First-principles data

We ran PBEsol on a sheet of In2SeS (remark: doubtful) and found that its IP is 6.29 eV.
When a freestanding sheet of HfSeTe (+3% biaxial strain in its plane) is calculated with r²SCAN (remark: doubtful), the IP is 5.29 eV.